DFT results

formula; space group; system; method; remark; cell spin magnetic moment [Bohr magnetons]; maximum spin magnetic moment on a single atom [Bohr magnetons]
Zn7MgSSe7; Cm; Cu(Zn) center (site 5 of 5), 14.3% Cu-doped; B1WC; doubtful; 0.000; 0.000